{"compound": "LiAgS", "space_group": "No. 67", "method": "DFT-PBEsol", "atomic volume [A^3/atom]": 18}
{"compound": "MoPtAl2", "space_group": "No. 123", "system": "-3% equibiaxial strain in (001), other strain components zero", "method": "DFT (r2SCAN)", "lowest zone-center optical phonon frequency (negative if imaginary) [cm⁻¹]": 132.5}
{"compound": "Rb2AgBr3Cl", "space_group": "No. 38", "method": "DFT-PBEsol", "K0 [GPa]": 11}
{"compound": "Rb2LiAlF6", "space_group": "No. 164", "method": "mBEEF", "atomic volume [A^3/atom]": 15}
{"compound": "Ag2AlBS4", "space_group": "I-4", "system": "-1.5% biaxial strain in the (001) plane", "method": "hybrid DFT (HSE06)", "computed minimum direct band gap [eV]": 3.469}
{"compound": "Ta3Ru2In3", "space_group": "No. 189", "method": "SCAN+rVV10", "near-Fermi-level density of states (DOS, window half-width ≈ 0.2 eV) [states/eV per atom]": 0.387}
{"compound": "BiMoN3", "space_group": "No. 63", "method": "hybrid DFT (HSE06)", "computed energy band gap [eV]": 1.0}
{"compound": "MnCo3Se4", "space_group": "No. 215", "method": "PBEsol+SOC", "remark": "doubtful", "net magnetization [μ_B/atom]": 0.5}